Computed values

At the r²SCAN+rVV10 level, a neutral sulfur monovacancy in orthorhombic SiS$_{2}$ (S-rich growth conditions) shows a formation energy of 2.63 eV.
According to r²SCAN+rVV10 with HSE06 band edges, Te on Ga's site in Ga2TeS2 [Cc] (site 4a at 0 0.07 0) has a transition level above valence band (-2/-3) of 2.36 eV and a transition level below conduction band (-2/-3) of 0.17 eV.